Relaxed structures from a DFT study of these cases:
- perovskite CaTiO3 with 2 Sr for Ca and 2 Zr for Ti in 8 formula units; one quasi-random cell, stress-free
- perovskite SrZrO3; stress-free

They can include metastable forms, forms that only their symmetry keeps from distorting, and reference structures, such as a clean host or a free molecule. Many lattices were held, and may come from another functional. Learned potentials proposed many of the starting structures, and made any amorphous part.

A crystal, started in the perovskite structure (Ca3SrTi3ZrO12), loosely relaxed in PBEsol with the lattice free:
{"group": "Cc", "cell": {"a": 10.939, "b": 10.934, "c": 7.88, "beta": 90.33}, "sites": [["Ca", "4a", 0.0016, 0.4973, 0.0303], ["Ca", "4a", 0.2427, 0.2591, 0.5547], ["Ca", "4a", 0.2436, 0.2606, 0.0033], ["O", "4a", 0.0363, 0.2414, 0.4916], ["O", "4a", 0.1019, 0.117, 0.1999], ["O", "4a", 0.1055, 0.3933, 0.7681], ["O", "4a", 0.1363, 0.3641, 0.2037], ["O", "4a", 0.1363, 0.148, 0.7951], ["O", "4a", 0.2452, 0.4713, 0.4947], ["O", "4a", 0.2455, 0.0533, 0.4994], ["O", "4a", 0.355, 0.3553, 0.7789], ["O", "4a", 0.3666, 0.1415, 0.1738], ["O", "4a", 0.3871, 0.3912, 0.2231], ["O", "4a", 0.4035, 0.1015, 0.7865], ["O", "4a", 0.4552, 0.2354, 0.49], ["Sr", "4a", 0.4911, 0.4992, 0.985], ["Ti", "4a", 0.2424, 0.493, 0.2626], ["Ti", "4a", 0.4893, 0.2467, 0.2653], ["Ti", "4a", 0.4998, 0.2478, 0.768], ["Zr", "4a", 0.2488, 0.0052, 0.2523]]}

A crystal, started in the perovskite structure (6 Ca, 24 O, 2 Sr, 6 Ti and 2 Zr atoms), loosely relaxed in PBEsol with the lattice free:
40
Lattice="7.8088 0.0164 -0.0591 0.0164 7.7421 -0.0132 -0.059 -0.0131 7.7476" pbc="T T T"
O 5.52 2.28 0.017
O 2.195 6.068 -0.027
O 2.359 1.726 0.061
Ca 3.8 3.904 0.215
Ca 7.611 3.92 0.166
O 0.053 1.832 1.575
O 1.875 3.911 1.57
O 5.7 0.02 1.695
O 0.03 5.952 1.707
Ti 1.855 1.938 1.932
Ti 5.781 1.955 1.948
Ti 1.896 5.76 1.941
Ti 5.837 5.787 1.961
O 6.133 3.911 2.11
O 3.937 5.643 2.151
O 2.063 0.024 2.266
O 3.968 2.156 2.306
O 6.361 1.681 3.745
Ca 0.074 7.644 3.69
Ca 3.993 7.669 3.652
O 1.601 2.381 3.784
O 1.702 5.488 3.832
O 6.16 6.107 3.782
Ca 3.635 3.942 3.893
Ca 7.616 3.951 3.947
O 5.548 3.949 5.243
O 3.879 1.514 5.318
O 3.923 6.162 5.46
O 1.507 7.669 5.542
Zr 5.823 1.954 5.737
Zr 1.922 1.951 5.789
Ti 1.825 5.743 5.837
Ti 5.708 5.786 5.759
O 2.493 3.951 5.991
O 0.022 5.373 6.038
O 6.125 7.668 6.021
O -0.021 2.407 6.21
Sr 3.977 7.674 7.628
O 5.575 5.488 7.664
Sr 0.072 7.677 7.718

A crystal, started in the perovskite structure (Ca3SrTi3ZrO12), relaxed in PBEsol with the lattice free:
{"group": "Cc", "cell": {"a": 10.924, "b": 10.923, "c": 7.891, "beta": 90.37}, "sites": [["Ca", "4a", 0.2485, 0.2416, 0.5537], ["Ca", "4a", 0.2524, 0.2384, 0.997], ["Ca", "4a", 0.4935, 0.0029, 0.9784], ["O", "4a", 0.0401, 0.2632, 0.4869], ["O", "4a", 0.0946, 0.3951, 0.1913], ["O", "4a", 0.1131, 0.1088, 0.762], ["O", "4a", 0.1407, 0.3513, 0.7962], ["O", "4a", 0.144, 0.1413, 0.2076], ["O", "4a", 0.2469, 0.4474, 0.4931], ["O", "4a", 0.2556, 0.029, 0.491], ["O", "4a", 0.3589, 0.1409, 0.7801], ["O", "4a", 0.3671, 0.3555, 0.1801], ["O", "4a", 0.3982, 0.1026, 0.2133], ["O", "4a", 0.3988, 0.3876, 0.7748], ["O", "4a", 0.4596, 0.2569, 0.4856], ["Sr", "4a", 0.0058, 0.002, 0.0159], ["Ti", "4a", 0.0067, 0.2518, 0.262], ["Ti", "4a", 0.2523, 0.005, 0.2595], ["Ti", "4a", 0.4948, 0.248, 0.2623], ["Zr", "4a", 0.2484, 0.4951, 0.2464]]}

A crystal, started in the perovskite structure (Ca3SrTi3ZrO12), relaxed in r2SCAN+rVV10 with the lattice free:
{"group": "Cc", "cell": {"a": 10.949, "b": 10.947, "c": 7.888, "beta": 90.33}, "sites": [["Ca", "4a", 0.2483, 0.241, 0.55], ["Ca", "4a", 0.2516, 0.2383, 0.9968], ["Ca", "4a", 0.4935, 0.0021, 0.9784], ["O", "4a", 0.0392, 0.2641, 0.4873], ["O", "4a", 0.0957, 0.394, 0.1912], ["O", "4a", 0.1138, 0.1096, 0.7617], ["O", "4a", 0.1397, 0.3523, 0.7967], ["O", "4a", 0.1442, 0.1411, 0.2108], ["O", "4a", 0.2474, 0.4474, 0.4931], ["O", "4a", 0.2557, 0.0274, 0.4914], ["O", "4a", 0.3593, 0.1407, 0.7789], ["O", "4a", 0.3672, 0.3552, 0.1812], ["O", "4a", 0.3979, 0.1026, 0.2149], ["O", "4a", 0.3986, 0.3871, 0.7758], ["O", "4a", 0.4603, 0.2572, 0.4858], ["Sr", "4a", 0.0059, 0.002, 0.0149], ["Ti", "4a", 0.0058, 0.2523, 0.2619], ["Ti", "4a", 0.2525, 0.005, 0.2587], ["Ti", "4a", 0.495, 0.2478, 0.2616], ["Zr", "4a", 0.2485, 0.4953, 0.2461]]}

A crystal, started in the perovskite structure (Ca3SrTi3ZrO12), relaxed in LDA with the lattice free:
{"group": "Cc", "cell": {"a": 10.83, "b": 10.835, "c": 7.778, "beta": 90.43}, "sites": [["Ca", "4a", 0.2478, 0.24, 0.5511], ["Ca", "4a", 0.2538, 0.2369, 0.9967], ["Ca", "4a", 0.4965, 0.0061, 0.9747], ["O", "4a", 0.039, 0.264, 0.4886], ["O", "4a", 0.0918, 0.3973, 0.1922], ["O", "4a", 0.1126, 0.1087, 0.7614], ["O", "4a", 0.1412, 0.3504, 0.7996], ["O", "4a", 0.1448, 0.1425, 0.2101], ["O", "4a", 0.2426, 0.4448, 0.4931], ["O", "4a", 0.2553, 0.0272, 0.4931], ["O", "4a", 0.3579, 0.1415, 0.7795], ["O", "4a", 0.3666, 0.3554, 0.179], ["O", "4a", 0.399, 0.3885, 0.776], ["O", "4a", 0.3992, 0.1021, 0.2149], ["O", "4a", 0.4593, 0.2592, 0.4883], ["Sr", "4a", 0.007, 0.0018, 0.0154], ["Ti", "4a", 0.0068, 0.2515, 0.2591], ["Ti", "4a", 0.2543, 0.0044, 0.2573], ["Ti", "4a", 0.4962, 0.2487, 0.2618], ["Zr", "4a", 0.2484, 0.4954, 0.2454]]}
